First-principles data

r²SCAN-D4//ωB97X-D3(BJ) gives the gas-phase ligand-exchange reaction TaH2F3 + AlH3 → TaH3F2 + AlH2F (remark: not checked against measurements) a ΔH_r(T = 298 K) of -9.1 kJ mol⁻¹.
PBE0-D3(BJ)//ωB97X-D3(BJ) gives the insertion reaction Nb(CH3)3Cl2 + SiCl2 → Nb(SiCl2CH3)(CH3)2Cl2 in the gas phase (remark: the same calculation in ωB97M-V missed its lab check on transition metals' reaction enthalpies) a ΔH_r(T = 298 K) of -192.8 kJ mol⁻¹.
ωB97M-V//ωB97X-D3(BJ) gives the gas-phase oxidative addition Rh(EtCp)(CO) + SiH2Cl2 → RhH(SiHCl2)(EtCp)(CO) (remark: this method missed its lab check on transition metals' reaction enthalpies) a ΔH_r(T = 298 K) of -229.3 kJ mol⁻¹, a Δ_rG(100 °C, 1 bar) of -157.3 kJ mol⁻¹, a Δ_rG(200 °C, 1 bar) of -137.1 kJ mol⁻¹, a Δ_rG(300 °C, 1 bar) of -116.9 kJ mol⁻¹ and a Δ_rG(400 °C, 1 bar) of -96.7 kJ mol⁻¹.
PW6B95-D3(BJ)//ωB97X-D3(BJ) predicts that the gas-phase ligand-exchange reaction GeH2(CH3)2 + Al(CH3)3 → GeH(CH3)3 + AlH(CH3)2 (remark: not checked against measurements) has a ΔH_r(T = 298 K) of 13.3 kJ mol⁻¹.